{"formula": "La4NS3Cl3", "sg": "P6_3mc, no. 186", "xc": "DFT-r2SCAN", "remark": "signs depend on the cell's orientation", "ionic Pockels coefficient r33 [pm/V]": -3.09, "ionic Pockels coefficient r13 [pm/V]": 0.57, "ionic Pockels coefficient r51 [pm/V]": 0.06}